DFT results

transition-state theory on r2SCAN+rVV10 run on clean tungsten (110) surface, tetrakis(ethylmethylamido)hafnium adsorbed on a full inhibitor layer of aniline (bound by aniline → C6H6N* + ½ H2; 2.0 per nm²), simulation cell cross-section 1.48 nm² (remark: not checked against measurements; with estimated vibrations) finished: Arrhenius activation energy of molecular desorption at 250 °C = 1.06 eV, lg(A/s⁻¹) for desorption of the undissociated molecule, T = 250 °C = 20.4, log10 k_des (k_des in s⁻¹) for desorption of the intact molecule at 150 °C = 7.8, log10 k_des (k_des in s⁻¹) for desorption of the intact molecule at 250 °C = 10.3, log10 k_des (k_des in s⁻¹) for desorption of the intact molecule at 350 °C = 11.9
ωB97M-V//ωB97X-D3(BJ) run on gas-phase dissociation Ni(CO)(CNMe)⁻ → Ni(CNMe)⁻ + CO, CNMe: methyl isocyanide (remark: not checked against measurements; the double hybrid and the other functionals disagree; spin-contaminated) finished: energy change on dissociation at 0 K = 2.19 eV
r2SCAN meta-GGA run on amorphous In-Zn oxide (In:Zn = 1:1), O atom (bonded to 3 In and 1 Zn; 2.84 Å from the defect) at an O vacancy (charge +2; the missing O was bonded to 1 In and 3 Zn; nearest metals Zn at 2.3 Å, Zn at 2.3 Å, Zn at 2.5 Å, In at 2.5 Å and Zn at 3.0 Å) (remark: not checked against measurements; a learned potential made the glass; without the cell's charged background, about 0.2 eV higher per unit of positive charge; with the core hole its sign may differ) finished: initial-state O 1s core-level shift (CLS) from the mean O binding energy in the defect-free film = -0.09 eV, initial-state O 1s core-level binding energy shift relative to the same atom in the defect-free structure = 0.53 eV
r2SCAN meta-GGA run on Ru (P63/mmc), Al-Al pair (Al on Ru's site), 96-site supercell, 2.79 Å apart, on lattice sites 2.71 Å apart, sharing 4 host neighbours (remark: this method missed its lab check on indium's pairs in Cu and Ag; the interaction reaches far, so further shells and periodic images may matter; may not be converged with the k-mesh) finished: E_bind (> 0 attractive, < 0 repulsive) = -0.047 eV
HSE06 on r2SCAN geometries run on amorphous multicomponent oxide with In, Ga and Zn cations in a mole ratio of 1:4:1, O atom (bonded to 1 In and 2 Ga; 3.59 Å from the defect) at an O vacancy (charge +2; the missing O was bonded to 3 Ga; nearest metals Ga at 1.8 Å, Ga at 2.1 Å, Ga at 2.3 Å, In at 2.8 Å and Ga at 3.3 Å) (remark: such values missed their lab check; a learned potential made the glass; includes a lasting rearrangement of the glass) finished: ¹⁷O quadrupole coupling C_Q (eQV_zz/h) = 5.53 MHz
B3LYP-D4/C-PCM run on first transition state encountered when H3PO4 and H3O⁺ jointly cleave the Si-O bond of Si(OSiH3)2(OH)-OSiH3 (a cluster representing SiO2) in aqueous solution, 3 further explicit waters, etchant at 1 mol/L, its parts already together, associative path; at this point: Si-O forms finished: silicon–oxygen separation along the bond to the leaving group = 1.631 Å, magnitude of the imaginary wavenumber = 84 1/cm, interatomic distance r(Si-O) for the developing bond = 2.155 Å, bond angle between the attacking and departing groups = 82 °
r2SCAN+rVV10 run on clean (001) surface of silicon with 2×1 periodicity, reaction AsH2C(CH3)3(g) → AsHC(CH3)3* + H* (dissociative adsorption; AsHC(CH3)3 goes to the Si atom and H to the Ge atom) at the two atoms of one dimer (bare Si and bare Ge), periodic surface cell, 2.36 nm² finished: ZPE correction to the activation barrier, relative to the adsorbed state = -0.08 eV, ZPE correction to the transition state energy, referenced to the separated reactants = -0.05 eV, ΔE_ZPE of adsorption, prior to reaction = 0.03 eV, difference in zero-point energy between the product and the separated reactants (product minus reactants) = 0.02 eV
transition-state theory on r2SCAN-D4//PBE0-D3(BJ) with Lindemann falloff run on gas-phase reaction Si2Cl6 → SiCl4 + SiCl2 (remark: the same calculation in ωB97M-V missed its lab check on main-group rates) finished: log10 k(T, p) in s⁻¹ for T = 300 °C, p = 100 Pa, bath gas N2 = -4.0